First-principles data

We ran vdW-DF-C09 on a BiCaLi(100) slab (space group Pnma) (15.4 Å film) and found that its electron affinity is 2.5 eV. We ran LDA on a (100) thin film of AsCdCs (about 9 Å thick (on the ordered crystal's own axes)) and found that its electron affinity is 2.5 eV. When the (100) surface of SrAgTeF (space group P4/nmm) (10.7 Å film) is calculated with r2SCAN+SOC, the electron affinity is 2.3 eV. When a Cl4F2Rb2V(110) slab (space group C2/m) (5.6 Å film) is calculated with r²SCAN, the electron affinity is 5.2 eV. When a Bi2O3(010) slab (space group Pbcn) (7.8 Å film) is calculated with HSE06, the electron affinity is 1.9 eV. When the (10-10) surface of PtPd3Te8 (space group P-3m1) (3.5 Å film) is calculated with r²SCAN, the electron affinity is 4.5 eV. When a LiPbRhZr(110) slab (space group F-43m) (13.7 Å film) is calculated with HISS+SOC, the electron affinity is 3.0 eV. We ran HISS on a monoclinic double perovskite InNbO6Sr2(010) slab (8.6 Å film) and found that its electron affinity is 2.6 eV. We ran GGA-PBEsol on a Cs2Ge2Hg3S8(110) slab (space group P-1) (8.0 Å film) and found that its electron affinity is 3.7 eV. We ran r2SCAN+SOC on a Ba2Se3(010) slab (space group P-1) (9.8 Å film) and found that its electron affinity is 1.8 eV. When the (010) surface of Ga2Ge2O7 (space group C2/m) (8.5 Å film) is calculated with r²SCAN, the electron affinity is 4.8 eV. We ran HSE06 on the (110) surface of Sr2AuBi (space group Fm-3m) (5.6 Å film) and found that its electron affinity is 2.7 eV.